{"compound": "SmNiGe3", "space_group": "No. 65", "method": "DFT (r2SCAN)", "bulk modulus [GPa]": 105}
{"compound": "Be4Si11H21", "space_group": "No. 2", "method": "r2SCAN with independent particles and HSE06's gap, at 589 nm", "birefringence at 589 nm, if that lies below the direct gap": 0.507, "refractive index at 589 nm, if that lies below the direct gap": 2.14}
{"compound": "LiSi3B6", "space_group": "No. 64", "method": "DFT (r2SCAN)", "shear modulus [GPa]": 111, "Young's modulus [GPa]": 263}
{"compound": "YScNi2SnTe", "space_group": "No. 115", "system": "temperature: 300", "method": "Boltzmann equation in PET-MAD, on a structure that the potential relaxed and DFT didn't", "share of the lattice thermal conductivity that is tunnelling between modes at 300 K by the Boltzmann equation in a learned potential [%]": 6.69, "share of the heat-carrying phonons' scattering that is by four-phonon collisions at 300 K by the Boltzmann equation in a learned potential [%]": 14.7, "free path beyond which half of the heat is carried at 300 K by the Boltzmann equation in a learned potential [nm]": 10.5, "lattice thermal conductivity along a at 300 K by the Boltzmann equation in a learned potential [W/(m K)]": 2.63, "lattice thermal conductivity along b at 300 K by the Boltzmann equation in a learned potential [W/(m K)]": 2.63, "lattice thermal conductivity along c at 300 K by the Boltzmann equation in a learned potential [W/(m K)]": 2.09}
{"compound": "CaSn4Te5", "space_group": "No. 44", "method": "r2SCAN+rVV10", "density [g/cm³]": 5.99, "energy above competing phases [meV/atom]": 10, "cohesive energy [eV/atom]": 3.46}
{"compound": "TbScB4", "space_group": "No. 191", "method": "DFT (r2SCAN)", "remark": "4f moments left out", "net magnetic moment [μB per atom]": 0.00}
{"compound": "YSc7O8", "space_group": "No. 225", "method": "DFT (r2SCAN)", "bulk modulus [GPa]": 187}
{"compound": "CsCdP", "space_group": "No. 142", "method": "r2SCAN+rVV10", "net magnetic moment [μB per atom]": 0.00}
{"compound": "Sr2SbI", "space_group": "No. 166", "method": "hybrid DFT (HSE06)", "computed band gap [eV]": 1.72}
{"compound": "Mn2TiGe", "space_group": "Fm-3m", "system": "j: 0.9, double counting: fixed, bands: r2scan, kelvin: 600", "method": "r2SCAN+DMFT at 600 K with J = 0.9 eV and a fixed double counting", "resistivity's change with a tenth of the assumed scattering rate [%]": 9, "paramagnet's electronic thermal conductivity at 600 K by DMFT [W/(m K)]": 6.8}
{"compound": "dicopper sulfate", "space_group": "No. 70", "system": "temperature: 600, bands: hse06, carriers: holes, doping: 19", "method": "perturbation theory (r2SCAN+U)", "electronic permittivity, as AMSET was given it": 3.4}
{"compound": "LiZr3N4", "space_group": "No. 139", "method": "DFT (r2SCAN)", "resistivity at 300 K [μΩ cm]": 23.1}
{"compound": "Mg2AgB3", "space_group": "No. 166", "method": "DFT (r2SCAN)", "resistivity at 300 K [μΩ cm]": 10.7}
{"compound": "Ag2ZnPtO4", "space_group": "P-31m", "method": "hybrid DFT (HSE06)", "computed band gap [eV]": 0.98}
{"compound": "MgB12C2", "space_group": "No. 74", "system": "temperature: 300", "method": "Boltzmann equation in PET-MAD, on a structure that the potential relaxed and DFT didn't", "share of the lattice thermal conductivity that is tunnelling between modes at 300 K by the Boltzmann equation in a learned potential [%]": 2.01, "share of the heat-carrying phonons' scattering that is by four-phonon collisions at 300 K by the Boltzmann equation in a learned potential [%]": 7.2, "free path beyond which half of the heat is carried at 300 K by the Boltzmann equation in a learned potential [nm]": 103.9, "lattice thermal conductivity along a at 300 K by the Boltzmann equation in a learned potential [W/(m K)]": 36.82, "lattice thermal conductivity along b at 300 K by the Boltzmann equation in a learned potential [W/(m K)]": 23.36, "lattice thermal conductivity along c at 300 K by the Boltzmann equation in a learned potential [W/(m K)]": 31.60}
{"compound": "Mg3AsP", "space_group": "No. 156", "method": "r2SCAN+rVV10", "computed band gap [eV]": 1.49}